First-principles data

BiSc4Se3 [Pmmm] | HSE03 | near-Fermi-level density of states (DOS, window half-width ≈ 0.4 eV): 0.498 states/eV per atom
ordered Hf0.75Zr0.25STe [Pm], atomically thin sheet, 1-layer | r2SCAN+D3(BJ) | near-Fermi-level density of states (DOS, window half-width ≈ 0.2 eV): 0.105 states/eV per atom
Ti3TaRu4 [P4/mmm], (110) surface, 4.3 Å film | DFT-HSE06 | calculated band gap: 0.00 eV
Pb3SnSe4 [I4/mmm], (100) surface, 15.2 Å film | HISS | calculated band gap: 0.80 eV
AlGa2Ni2 (11-20) [P-3m1], 8.0 Å thin film | DFT-PBEsol | surface energy σ: 1.63 J/m2
GeSi11 [Fmm2], In substituting for Si (site 6 of 8), 1 in 33 | DFT-PBEsol | calculated HOMO-LUMO energy gap ΔEHL: 0.000 eV
ZnBeTe2 (1 1 0) [I-42d], 4.1 Å thin film | DFT-PBEsol | ionization potential (IP): 5.55 eV
Sn4PdRhCa2 [Amm2], Ca_Rh (q = 0) defect, 32-site supercell, all Δμ = 0 relative to the elemental phases | DFT-r2SCAN | E_f: 2.17 eV
TlSe-type In0.5Ga0.5Te, Nb_Ga defect, 1 of 8 replaced | PET-OMat-S (machine-learned potential) | ΔE_sub: 1.24 eV
Ga6RuSr2 [P-3], Sn_Ga defect, 1 of 18 replaced | mBEEF | near-Fermi-level density of states (DOS, window half-width ≈ 0.4 eV): 0.422 states/eV per atom
Ba2CaFeSe6 [C2/m] | PBEsol+DMFT | largest local d moment surviving at long times in the paramagnet: 3.882 Bohr magnetons | largest equal-time local magnetic moment of any d shell: 3.957 Bohr magnetons
Al3CuAg (1 1 0) [I4mm], 4.0 Å thin film | r2SCAN+D4 (remark: doubtful) | near-Fermi-level density of states (DOS, window half-width ≈ 0.2 eV): 0.419 states/eV per atom
Cu2Pt, (001)-oriented slab, approximately 11 Å thick | DFT-PBEsol | electron work function: 5.38 eV
Mg6NiO8 [Fm-3m] | DFT-r2SCAN | calculated largest gap near EF: 3.379 eV | calculated HOMO-LUMO energy gap ΔEHL: 2.062 eV
Zr2CaTeO8 [Cmmm], P_O defect (next to 1 Ca, 1 O and 2 Zr), 12.5% P-doped | r2SCAN+rVV10 | total magnetic moment per cell: 1 Bohr magnetons | largest on-site spin moment: 0.355 Bohr magnetons
Ga2Hf5N3 [R-3m], Ga_N (q = 0) defect (site 1 of 2), 40-site supercell, all Δμ = 0 relative to the elemental phases | DFT-PBEsol | E_f: 6.68 eV